## Rb2Na3InO4 (Pnnm)
BSE on r2SCAN results
linear dichroism of the O K edge: 1.86 Mb
depth of the O K edge's first peak under the conduction band by the Bethe-Salpeter equation: 1.1 eV

## NaMgBO3 (No. 15)
BSE on r2SCAN results
linear dichroism of the O K edge: 4.86 Mb
depth of the O K edge's first peak under the conduction band by the Bethe-Salpeter equation: 1.7 eV

## LiAlAs2O7 (No. 5)
BSE on r2SCAN results
linear dichroism of the O K edge: 7.11 Mb
depth of the O K edge's first peak under the conduction band by the Bethe-Salpeter equation: 2.3 eV

## ZrSnO4 (P2/c)
BSE on r2SCAN results
linear dichroism of the O K edge: 1.35 Mb
depth of the O K edge's first peak under the conduction band by the Bethe-Salpeter equation: 0.5 eV